Task: estimate the PBEsol result for Ti$_{3}$FeN (110) (Cmcm) (film 8.6 angstroms in thickness).
Answer: surface energy 2.51 J m-2

Task: estimate the HSE06 result for a Ru substitutional on Co (Ru$_{\mathrm{Co}}$) in HfTiMoCo (F$\bar{4}$3m) (1 out of 8).
Answer: density of states N(E) averaged over approximately E$_{F}$ ± 0.4 eV 0.528 states/eV per atom

Task: estimate the TM result for a (001) surface slab of Ni$_{4}$Au$_{2}$Si$_{7}$ (thickness ~8 Å, Pt replacing the outermost Ni atoms).
Answer: vacuum work function 5.06 eV

Q: What does LDA give for the (110) surface of FeCo4Ni8 (C2/m) (9.5 Å film) (remark: doubtful: it includes the strain energy of another functional's geometry)?
A: The surface energy is 3.48 J m-2.